{"formula": "Ru monomer on Cu(111) with a quarter of the first-layer atoms replaced by Mo", "xc": "r²SCAN+rVV10", "remark": "this method missed its lab check on metal adatoms; the adatom is metastable, as it's lower once it enters or rearranges the surface; the added element's arrangement is assumed", "adatom adsorption energy, E_ads = E(slab+atom) − E(slab) − E(atom) [eV]": -4.970}
{"formula": "Ru monomer on Mo(110) with a quarter of the first-layer atoms replaced by Al", "xc": "RPBE", "remark": "the same calculation in r2SCAN+rVV10 missed its lab check on metal adatoms; the added element's arrangement is assumed", "adatom adsorption energy, E_ads = E(slab+atom) − E(slab) − E(atom) [eV]": -5.495}
{"formula": "Mo monomer on W(110) with a quarter of the first-layer atoms replaced by Pd", "xc": "PBEsol", "remark": "the same calculation in r2SCAN+rVV10 missed its lab check on metal adatoms; the added element's arrangement is assumed", "adatom adsorption energy, E_ads = E(slab+atom) − E(slab) − E(atom) [eV]": -6.141}
{"formula": "single Ru adatom on Ru(0001) at an S coverage of 0.25 ML", "xc": "RPBE", "remark": "the same calculation in r2SCAN+rVV10 missed its lab check on metal adatoms; functionals disagree on its spin; the added element's arrangement is assumed", "adatom adsorption energy, E_ads = E(slab+atom) − E(slab) − E(atom) [eV]": -4.424}
{"formula": "C/Ta(110) (single adatom)", "xc": "PBEsol", "remark": "not checked against measurements", "adatom adsorption energy, E_ads = E(slab+atom) − E(slab) − E(atom) [eV]": -9.506}
{"formula": "Ir adatom (single) on Ir(111), top layer Ir_3Ge in composition", "xc": "PBEsol", "remark": "the same calculation in r2SCAN+rVV10 missed its lab check on metal adatoms; the adatom is metastable, as it's lower once it enters or rearranges the surface; the adatom is partly embedded, or the surface buckles under it; the added element's arrangement is assumed", "adatom adsorption energy, E_ads = E(slab+atom) − E(slab) − E(atom) [eV]": -6.227}
{"formula": "a single Fe adatom on Co(0001)", "xc": "r²SCAN+rVV10", "remark": "this method missed its lab check on metal adatoms", "adatom adsorption energy, E_ads = E(slab+atom) − E(slab) − E(atom) [eV]": -4.087}